Computed values

Q: What does r2SCAN give for YBeB4 in Pbam?
A: The net spin moment is 0.00 μ_B/atom.

Q: What does HSE06 give for Tl2CdGeTe4 in I-42m?
A: The net spin moment is 0.00 μ_B/atom.

Q: What does r2SCAN give for RbZnUTe3 in Cmcm (remark: the magnetic order is undecided)?
A: The net spin moment is 0.50 μ_B/atom.

Q: What does PBE0 give for strontium magnesium tetrafluoride in Cmc2_1?
A: The net spin moment is 0.00 μ_B/atom.

Q: What does PBE give for La2CuSbS5 in Ima2?
A: The net spin moment is 0.00 μ_B/atom.

Q: What does r2SCAN give for KMn3CuP3 in P4/nmm?
A: The net spin moment is 0.00 μ_B/atom.

Q: What does PBE give for Nb6RhSn in F4_132?
A: The net spin moment is 0.00 μ_B/atom.

Task: estimate the r2SCAN result for Li2ScGaO4 in I-4m2.
Answer: net spin moment 0.00 μ_B/atom